Simulation summary

Cu$_{4}$LaSb$_{3}$O$_{4}$S$_{2}$Se$_{2}$ in I4mm; B3PW91 (remark: doubtful: it includes the strain energy of another functional's geometry); energy of mixing from Cu2Sb2O2SSe and Cu2La2O2SSe in the P4mm structure: -30.90 meV/atom